Computed values

formula & space group & case & functional & remark & result \\
\hline
Na3LiSr2Se4 & #8 & - & PBEsol & - & volume 26.2 Å³ per atom \\
MgSnPBi & #24 & - & OFR2 & doubtful: it includes the strain energy of another functional's geometry & formation energy -0.14 eV per atom \\
CsCdTlCl6 & #149 & +0.75% biaxial strain in the (0001) plane & rev-vdW-DF2 & - & volume 34.8 Å³ per atom \\
Pb3SnSe4 & #166 & - & GFN1-xTB (tight binding) & - & volume 25.0 Å³ per atom \\
Ga2Al2PAs3 & Fmm2 & - & r2SCAN & - & mean electronic relative permittivity 9.349; long-wavelength refractive index (mean over directions) 3.058 \\
MnFe2Si & #225 & +0.8% biaxial strain in the (110) plane & PET-OMat-S (machine-learned potential) & - & energy relative to the unstrained cell 2.070 meV/atom; mean in-plane stress, positive in tension 3.843 GPa \\
ZrPtRuZn & F-43m & - & PBEsol+DMFT & - & largest lasting moment of a d shell in the paramagnet 0.052 μB; largest instantaneous moment of a d shell 1.412 μB; mass enhancement of the quasiparticles 1.065 \\
NiAuSn2 & #164 & - & HSE12 & - & density of states within about 0.2 eV of the Fermi level 0.326 states/eV per atom; mean Fermi velocity 10.21 10⁵ m/s \\